Simulation summary

A 2D slab of ZrSe3 was studied in DFT (r2SCAN), where its EA equals 4.99 eV.

cubic PbCo2V (space group Fm-3m, no. 225) was studied in DFT (PBEsol), where its magnetic moment equals 0.73 μB per atom.

Within rev-vdW-DF2, tetragonal NbTaK2O6 (space group P4/mmm, no. 123) (at 4 GPa) (remark: doubtful) is found to have a conduction-band effective mass of 0.39 m₀.

Within HSE06@PBE, rhombohedral NbTaNa2O6 (space group R3, no. 146) (+1% uniaxial strain along [0001], other dimensions held) is found to have a calculated E_g of 4.59 eV.

orthorhombic MgGeP2 (space group Pna21, no. 33) was studied in DFT (PBE) (remark: without LO-TO splitting), where its highest-frequency Γ mode without LO–TO splitting equals 373 cm^-1.

Sr2MnO4 (space group I4/mmm) (+2% uniaxial strain along [110]) was studied in DFT (PBEsol), where its magnetic moment equals 0.00 μB per atom.

Within DFT (PBEsol), orthorhombic Ta3KO8 (space group Pmmn, no. 59) is found to have an enthalpy of formation of -2.82 eV/atom.

tetragonal SnSi2 (space group I4/mmm, no. 139) was studied in PET-OMAD-S (machine-learned potential), where its enthalpy of formation equals 0.31 eV/atom.

Within HSE06@PBE, monoclinic Zr3Si3N8 (space group C2, no. 5) (at 12 GPa) is found to have a calculated E_g of 2.74 eV.

Within PW91, rhombohedral PbB2SnO6 (space group R-3, no. 148) is found to have a conduction-band effective mass of 0.51 m₀.

Within DFT (PBEsol), a 2D slab of GaIn3Se3S (-1.5% biaxial strain in its plane) is found to have an ionization potential (IP) of 6.00 eV.

Within PBE+U, Mn2Au5O6 (space group P-31m) is found to have a calculated k-mesh bandgap (can be wider than the actual bandgap, values under 0.1 eV given as 0) of 0.00 eV.

Within DFT (PBE), tetragonal SnHfPb2O6 (space group P4mm, no. 99) is found to have a conduction-band effective mass of 0.36 m₀.

Within DFT (PBEsol), Hf4ZrW3C8 (space group Cm) (-1.2% biaxial strain in the (001) plane) is found to have a cell volume per atom of 11.3 Å3/atom.

Within DFT (PBEsol), tetragonal NiPt2Fe (space group P4/mmm, no. 123) (+1% biaxial strain in the (110) plane) is found to have a cell volume per atom of 13.4 Å3/atom.

Within HSE06@PBE, monoclinic ordered Ge0.5Si0.5O2 (space group C2, no. 5) is found to have a calculated E_g of 6.02 eV.